Computed values

When a sheet of WMo3SSe7 in Cm (2 layers) is calculated with PBE+D3(BJ), the energy of cleavage is 0.58 J/m^2.

When Bi_Sb (site 2 of 2) in hexagonal GeSb4Te7 in P-3m1 (1 out of 16) is calculated with r²SCAN+rVV10, the calculated largest energy gap near the Fermi level is 0.301 eV and the calculated E_LUMO − E_HOMO is 0.301 eV. In the lab, GeSb4Te7 (amorphous) shows an optical gap of 0.5 eV (film, optical transmission).